Within DFT-r2SCAN, OTi12Zr6 (R-3m) is found to have a formation energy from the elements of -0.26 eV/atom.
Li4Mo3O8 (C2) was studied in r2SCAN+U+rVV10, where its formation energy from the elements equals -2.07 eV/atom.
C3Hf4O (Cmmm) was studied in DFT-r2SCAN, where its formation energy from the elements equals -1.54 eV/atom.
Ga5La2Zn3 (Ibam) was studied in DFT-r2SCAN, where its formation energy from the elements equals -0.59 eV/atom.
Within DFT-r2SCAN, Ta54O (P-4m2) (no spin) is found to have a formation energy from the elements of -0.06 eV/atom.
CoOPY (P4/nmm) was studied in DFT-r2SCAN, where its formation energy from the elements equals -2.12 eV/atom.
Within rev-vdW-DF2, Se5Zr (Cmcm) is found to have a formation energy from the elements of -0.71 eV/atom.
NO4Pr (Pcca) was studied in r2SCAN+D4, where its formation energy from the elements equals -1.81 eV/atom.
Within DFT-r2SCAN, Ba4CuO12W2Y (P4/mmm) is found to have a formation energy from the elements of -2.86 eV/atom.
Within DFT-r2SCAN, CuIn4Li (I422) is found to have a formation energy from the elements of -0.09 eV/atom.
In10Si2O19 (Cmc21) was studied in HSEsol, where its formation energy from the elements equals -1.80 eV/atom.
Within DFT-r2SCAN, HgO2Zn (C2/c) is found to have a formation energy from the elements of -0.96 eV/atom.
Within DFT-HSE06, Ag16BiSe32Y15 (P1) is found to have a formation energy from the elements of -1.35 eV/atom.
Within r2SCAN+rVV10, InMg3N (Pm-3m) is found to have a formation energy from the elements of -0.45 eV/atom.
Measurements on InSe (phase not stated) find a formation enthalpy of -118 kJ/mol, or -0.6115 eV/atom (298.15 K). β-InSe (P63/mmc) was studied in DFT-r2SCAN, where its formation energy from the elements equals -0.68 eV/atom.
Within r2SCAN+rVV10, L11 CuNi is found to have a formation energy from the elements of 0.04 eV/atom.
B2BaGe2Na4O30Si10 (P-1) was studied in DFT-r2SCAN, where its formation energy from the elements equals -2.77 eV/atom.
Hf6Rh7Ga16 (Fm-3m) was studied in DFT-r2SCAN, where its formation energy from the elements equals -0.65 eV/atom.
Within DFT-r2SCAN, Ag2Ga2Se3Te (C2) is found to have a formation energy from the elements of -0.48 eV/atom.
Within DFT-HSE06, Ba2LuNbO6 (Fm-3m) is found to have a formation energy from the elements of -3.21 eV/atom.
BiSbTe3 (P2/m) was studied in r2SCAN+rVV10, where its formation energy from the elements equals -0.20 eV/atom.
CuIn3Sb2Te2 (P-4m2) was studied in DFT-r2SCAN, where its formation energy from the elements equals -0.30 eV/atom.
Ca3Cu6Sn5 (Immm) was studied in r2SCAN+rVV10, where its formation energy from the elements equals -0.35 eV/atom.
Within r2SCAN+rVV10, BSc3Tl (Pm-3m) is found to have a formation energy from the elements of -0.45 eV/atom.